First-principles data

According to LDA, monoclinic Al2GaInO8Zn2 (C2/m, #12) (remark: doubtful) has a harmonic mean of the directional hole effective masses of 2.071 m₀.

At the PBEsol level, triclinic AlGa10P12Sb (P1, #1) (remark: doubtful: the gap is so narrow that the bands may be inverted) shows a harmonic mean of the directional hole effective masses of 0.797 m₀.

At the WC level, RbKSn2O3 (R-3m) shows a harmonic mean of the directional hole effective masses of 0.184 m₀.

According to RPBE, In2TeS (Pmn21) has a harmonic mean of the directional hole effective masses of 0.408 m₀.

According to PBEsol, orthorhombic As3N5 (Imm2, #44) has a harmonic mean of the directional hole effective masses of 1.413 m₀, a VRH shear modulus G of 60.72 GPa, an aggregate Young's modulus Y (VRH) of 149.0 GPa, a frequency of the highest optical mode at Γ in the computed cell of 952.4 cm^-1, a Poisson's ratio (Hill) of 0.227 and a polycrystalline longitudinal sound velocity of 5.648 km s⁻¹.

According to non-SCC DFTB+LJ (tight binding), a freestanding sheet of rhombohedral moly disulfide (4 layers) has a harmonic mean of the directional hole effective masses of 0.586 m₀.

At the rev-vdW-DF2 level, monoclinic Ga2InSe3 (Cm, #8) shows a harmonic mean of the directional hole effective masses of 0.123 m₀.

At the r2SCAN level, a freestanding sheet of Br4CdCl2Ge (remark: doubtful) shows a harmonic mean of the directional hole effective masses of 2.125 m₀.

At the rSCAN level, cubic I4Li3Na (Pm-3m, #221) (remark: doubtful) shows a harmonic mean of the directional hole effective masses of 0.742 m₀.

At the rev-vdW-DF2 level, orthorhombic diindium pentatelluride (In2Te5) (Cmc2_1, #36) (remark: doubtful) shows a harmonic mean of the directional hole effective masses of 0.354 m₀.

According to PBE, monoclinic Ca2O5Sr3 (C2/m, #12) has a harmonic mean of the directional hole effective masses of 0.815 m₀.

According to GLLB-SC, tetragonal AlInP2 (P-4m2, #115) has a harmonic mean of the directional hole effective masses of 0.299 m₀.